{"compound": "amorphous indium zinc oxide with an atomic In:Zn ratio of 5:1", "system": "In atom (bonded to 5 O; 3.07 Å from the defect) at an O vacancy holding two H (charge +2; as one H on metal and a hydroxyl; the missing O was bonded to 3 In; nearest metals In at 1.9 Å, In at 2.2 Å, In at 2.7 Å, In at 3.1 Å and In at 3.3 Å)", "method": "HSE06 on r²SCAN geometries", "remark": "such values missed their lab check, which had only other elements; a learned potential made the glass; the sign means little, as η is near 1", "nuclear quadrupole interaction constant C_Q(¹¹⁵In) [MHz]": -227}
{"compound": "amorphous indium zinc oxide with an atomic In:Zn ratio of 2:1", "system": "In atom (bonded to 5 O; 3.98 Å from the defect) at interstitial H (charge +1; as a hydroxyl; nearest metals In at 2.6 Å, In at 2.6 Å, In at 2.7 Å, Zn at 2.8 Å and Zn at 2.9 Å)", "method": "r2SCAN", "remark": "such values missed their lab check, which had only other elements; a learned potential made the glass", "nuclear quadrupole interaction constant C_Q(¹¹⁵In) [MHz]": 315, "asymmetry parameter η of the electric field gradient tensor": 0.46}